Computed values

orthorhombic Sb2Se3, neutral vacancy on the Sb sublattice (V(Sb)), Wyckoff 4c, x = 0.03, y = 0.25, z = 0.17, antimony-rich
functional: r2SCAN+rVV10
defect formation energy: 2.21 eV

Zn2TeSe [P-4m2, No. 115], neutral vacancy on the Se sublattice (V(Se)), in the selenium-rich limit
functional: r2SCAN+rVV10
defect formation energy: 3.79 eV

BiInS2 [C2/m, No. 12], neutral vacancy on the S sublattice (V(S)), 4i, frac. coords. 0.42 0 0.83, μ_S at the S-rich limit
functional: r2SCAN+rVV10
remark: Another defect let the crystal relax to a form that is 5 meV per atom lower, so the crystal may be unstable, though in a metal so small a gain may come from the sampling of k-points
defect formation energy: 1.87 eV

Pu5Si3 [I4/mcm], neutral Si vacancy, site 4a at 0 0 0.25, Si-rich
functional: r2SCAN
remark: Another defect let the crystal relax to a form that is 8 meV per atom lower, so the crystal may be unstable, though in a metal so small a gain may come from the sampling of k-points
defect formation energy: 1.90 eV

Sr3MgGeN4 [Pnna, No. 52], neutral vacancy on the N sublattice (V(N)), 8e site (0.02, 0.08, 0.66), under N-rich conditions
functional: r2SCAN
defect formation energy: 2.56 eV

ZnInAlO4 [Cmcm, No. 63], neutral vacancy on the Al sublattice (V(Al)), in the aluminum-rich limit
functional: r2SCAN
defect formation energy: 11.09 eV

Ti5NbC6 [C2/m, No. 12], neutral vacancy on the Nb sublattice (V(Nb)), in the niobium-rich limit
functional: r2SCAN
defect formation energy: 6.31 eV

SmCoGe [Pnma, No. 62], neutral vacancy on the Ge sublattice (V(Ge)), in the germanium-rich limit
functional: r2SCAN
defect formation energy: 3.18 eV

Ca6GaN5 [P63/mcm, No. 193], neutral vacancy on the N sublattice (V(N)), Wyckoff position 6g (0.7, 0, 0.25), N-rich limit
functional: r2SCAN
defect formation energy: 1.67 eV

FeB-type ZrGe, neutral vacancy on the Ge sublattice (V(Ge)), in the germanium-rich limit
functional: r2SCAN
defect formation energy: 2.50 eV

YPt4In4 [P63/mmc, No. 194], neutral vacancy on the In sublattice (V(In)), Wyckoff position 4f (1/3, 2/3, 0.54), In-rich conditions
functional: r2SCAN
defect formation energy: 2.10 eV

Al4Sb3As [P-43m, No. 215], neutral vacancy on the As sublattice (V(As)), in the arsenic-rich limit
functional: r2SCAN+rVV10
defect formation energy: 4.65 eV